First-principles data

formula, symmetry, case, method, remark, result
the second intermediate in the aqueous cleavage of the Si-Si bond of Si(OH)3-SiH2SiH3 (a cluster model of silicon) by water, -, "3 further explicit waters, in pure water, associative path; at this point: with the bond broken and a new group on the center", B3LYP-D4/C-PCM, -, Si-Si bond distance (bond to the leaving group) 4.416 Å
Ga-Zn-O in the amorphous phase (Ga:Zn at. ratio 1:1), -, "O atom (bonded to 1 Ga and 2 Zn; 3.88 Å from the defect) at interstitial H (charge -1; as a hydroxyl; nearest metals Zn at 2.2 Å, Zn at 2.5 Å, Ga at 2.7 Å, Ga at 2.8 Å and Ga at 3.0 Å)", HSE06 on r²SCAN geometries, such values missed their lab check; a learned potential made the glass; metals trap two of the electrons, nuclear quadrupole coupling constant C_Q of ¹⁷O -3.35 MHz
"free-standing ZrO2 slab (parent phase: polar orthorhombic Pca21, orientation: (101), cation layers: 8)", -, "polar axis: c, adsorbed HF: 1 per face, cell area: 37 Å²", r²SCAN on r²SCAN+rVV10 geometries, not checked against measurements; includes the effect of the field from its faces' net charge; the bare film is only metastable; it may have no barrier to the lower form; only metastable, adsorption energy per HF relative to the bare film (negative if favorable) -2.779 eV
trigonal N1 Ta2, "P-3m1, No. 164", "freestanding (0001) thin film (t = 2.45 nm), 15-atomic-layer slab, Ta-terminated on both sides, unrelaxed spacing of 1.26 Å to the subsurface N layer", r²SCAN, -, Fermi-level DOS per atom 0.340 states/(eV atom)
cubic Y2O3, "Ia-3, No. 206", "Ge_Y–N_O, charge +1, spin 1/2, on the Y site with 6 O at a mean 2.28 Å, about C1 symmetry, nucleus: O with 4 Y at 2.22 to 2.36 Å, 3.16 Å from the atom with the most spin", DD-PBE0 on HSE06 geometries, -, isotropic hyperfine parameter a for ¹⁷O -5.42 MHz; uniaxial hyperfine constant b of the oxygen-17 nucleus (A∥ = a + 2b) -3.04 MHz; ¹⁷O CQ 0.88 MHz; integrated spin magnetization in the atom's Voronoi volume 0.017 electrons
"ZrCp(NMe2)3 adsorbed on bare TiN(111), ending in Ti", -, "intact molecule, surface coverage 0.68 nm^-2", r²SCAN+rVV10, "this method missed its lab check; the slab's magnetism is unchecked; the slab's magnetism is probably much exaggerated; at best metastable, as a reacted form is lower in r2SCAN+rVV10", ΔE_ads (negative means binding) -3.45 eV
periclase (MgO), -, "F_O–Ti_Mg, ground-state structure at each charge state q", HSE, the supercell may bias an open shell's anisotropy; not checked against measurements, "gradient of formation energy against tensile biaxial strain, (001) plane, charge +1, p-type limit (EF at VBM) -78 meV/%; formation energy change per unit tensile strain under [110] uniaxial stress, q = +1, EF at the valence band maximum -37 meV/%"
amorphous In-Ga-Zn oxide (In:Ga:Zn = 3:1:1), -, "Ga atom (bonded to 4 O; 3.82 Å from the defect) at an O vacancy (charge 0; the missing O was bonded to 3 In; nearest metals In at 1.7 Å, In at 1.9 Å, In at 2.0 Å, In at 3.6 Å and Zn at 3.7 Å)", HSE06 on r²SCAN geometries, such values missed their lab check; a learned potential made the glass, NQCC C_Q for Ga-71 22.0 MHz
clean (111) surface of rhodium, -, "surface Rh atom (bonded to 9 Rh, and to Cl of the adsorbate; level with the adsorbate-free surface's top heavy atom; one of 5 alike) beside the adsorbed product of the step MoOCl4 → MoOCl3* + Cl*, surface coverage 1.01 nm⁻²", RPBE ΔSCF on r²SCAN+rVV10 geometries, "its lab check passed, but had no case like this; the product may have lower forms", Rh 3d5/2 core-level binding energy relative to EF (calibrated against one experimental peak) 306.88 eV; XPS chemical shift of Rh 3d5/2 from the substrate component -0.34 eV
zinc-blende GaP, F-43m, "Cd on Ga's site next to O on P's site, charge -1, spin 1/2, about C3v symmetry, nucleus: Cd with 1 O at 2.43 Å and 3 P at 2.52 Å, part of the defect, 3.49 Å from the atom with the most spin", HSE, "this charge is never the stable one; probably depends on the cell's size; rough, as it's sensitive to the k-mesh; the isotropic part lacks core polarization", ¹¹¹Cd principal hyperfine coupling of smallest magnitude -224 MHz; ¹¹¹Cd principal hyperfine coupling of intermediate magnitude -224 MHz; largest-magnitude principal value of the ¹¹¹Cd hyperfine tensor -270 MHz
a-InGaZnO (In:Ga:Zn = 1:4:1), -, "O atom (bonded to 3 In and 1 Ga at 2.03 to 2.23 Å), quenched, defect-free, sample ID 7", HSE06 on r²SCAN geometries, such values missed their lab check; a learned potential made the glass, nuclear quadrupole coupling constant C_Q of ¹⁷O 2.52 MHz
(2×1)-reconstructed Ge(100) surface with each dimer capped by one OH and one H and all OH on the same side of the row, -, "band of the umbrella of CH3 bonded to N (3 modes per cell) at the reacting site after the step O-H* + Hf(NEtMe)4 → O-Hf(NEtMe)3* + HNEtMe, cell covering 1.3 square nanometres", GGA-PBEsol, not checked against measurements; the product may have lower forms, "infrared intensity I⊥ (per cell, field perpendicular to the surface plane) 0.2 km/mol"